DFT results

rhombohedral CaCu4ZnGa2 intermetallic (space group No. 166) was studied in DFT-r2SCAN, where its principal EFG component Vzz at the Ca site equals -0.62 ×10²¹ V/m², its (Vxx − Vyy)/Vzz at the Ca site equals 0.00, its magnitude of the Ca quadrupole coupling constant equals 0.610 MHz, its highest nuclear quadrupole resonance frequency of calcium equals 0.131 MHz, its principal EFG component Vzz at the Zn site equals -0.10 ×10²¹ V/m² and its (Vxx − Vyy)/Vzz at the Zn site equals 0.00.